Computed values

The reaction Al* + 3 F* + 3 SiBr4(g) → Al vacancy + AlBr3(g) + 3 SiFBr3(g) at a top Al atom (originally bonded to 6 F) on alpha-AlF3 (01-12), 6-fold coordinated site (1.92 nm² supercell) was studied in RPBE//r²SCAN+rVV10 (remark: r2SCAN+rVV10 missed its lab check on which materials etch), where its ΔE_rxn per atom removed (overall reaction) equals 2.54 eV.